DFT results

wurtzite AlN carrying Zn on the cation sublattice at 4.17% site occupancy and O on the anion sublattice at 4.17% site occupancy, cell relaxed to zero stress, single Al46Zn2N46O2 SQS, all units switched together via the layered hexagonal phase | DFT (LDA) | spontaneous polarization (half the charge switched along c): 134.3 μC/cm²
wurtzite AlN doped with 8.33% Y on the cation sites, (0001) epitaxial film, biaxial strain of -2%, alloy modelled by one Al44Y4N48 SQS, spatially uniform P reversal passing through hexagonal BN-like layers | DFT (r2SCAN) | spontaneous polarization (half the charge switched along c): 136.8 μC/cm²